Calculated properties

1. Ba2ZnO3 in P-3m1: PBEsol+D3(BJ) energy of formation -2.0 eV/atom
2. PtPd2Al in P4/mmm: PET-OMat-S (machine-learned potential) energy of formation -0.7 eV/atom
3. MgCd2Zn3Te6 in P3m1: r2SCAN energy of formation -0.6 eV/atom
4. K2BaTa2O7 in I4/mmm: LDA energy of formation -3.1 eV/atom
5. HfSiC2 in P6_3mc: PBEsol energy of formation 0.0 eV/atom
6. CrInO4 in P-3m1: HSE06 energy of formation -1.4 eV/atom
7. NbSnPtSe6 in R3: PET-OMat-S (machine-learned potential) (remark: doubtful: it includes the strain energy of another functional's geometry) energy of formation -0.4 eV/atom
8. Cd2Nb2O7 (cadmium pyroniobate) in C2/m: PBEsol energy of formation -2.2 eV/atom
9. C6H4BClF3NO2 in C2/c: r2SCAN+D3(BJ)-ATM energy of formation -0.8 eV/atom
10. GeSb2S4 in R-3m: revTPSS (remark: doubtful: it includes the strain energy of another functional's geometry) energy of formation -0.1 eV/atom
11. NbNi3 in P2_1/m: PBEsol energy of formation -0.3 eV/atom; vs observed: NbNi3 (δ): formation enthalpy -130 kJ/mol
12. HfZrSnO6 in I4mm: MACE-MPA-0 (machine-learned potential) energy of formation -2.9 eV/atom